Co [P6₃/mmc], constant hydrostatic P = −2 GPa, tension ∥ [0001], other σij relaxed, σ and ε referenced to the state under P alone by PBEsol → transverse strain (perpendicular to the load and to [2-1-10], at 1% tensile strain) -0.2 %, transverse strain (perpendicular to the load and to [2-1-10], at 2.5% tensile strain) -0.5 %, transverse strain (perpendicular to the load and to [2-1-10], at 5% tensile strain) -0.9 %, transverse strain (perpendicular to the load and to [2-1-10], at 7.5% tensile strain) -1.3 %, transverse strain (perpendicular to the load and to [2-1-10], at 10% tensile strain) -1.6 %
AlP [F4̄3m], tensile axis ∥ [100], all other σij = 0 by r2SCAN → transverse strain (along [010], at 15% tensile strain) -3.7 %, transverse strain (along [010], at 17.5% tensile strain) -4.1 %, transverse strain (along [010], at 20% tensile strain) -4.4 %, transverse strain (along [010], at 22.5% tensile strain) -4.7 %, transverse strain (along [010], at 25% tensile strain) -4.8 %, transverse strain (along [010], at 27.5% tensile strain) -4.9 %
TiN [Fm-3m], ordered alloy with Si on 1 of 8 Ti sites, neutral Ti7SiN8 cell of symmetry Fm-3m, in tension along [100], other stresses relaxed by r2SCAN → transverse strain (along [010], at 13.8% tensile strain) -2.0 %
TiSi₂ [Fddd], C54-type, b < a < c, compressive loading in the [100] direction, all other stress components zero by r2SCAN → transverse strain (along [010], at 0.8% compressive strain) 0.0 %, transverse strain (along [010], at 2% compressive strain) 0.1 %, transverse strain (along [010], at 4% compressive strain) 0.3 %, transverse strain (along [010], at 6% compressive strain) 0.4 %, transverse strain (along [010], at 8% compressive strain) 0.5 %, transverse strain (along [010], at 10% compressive strain) 0.7 %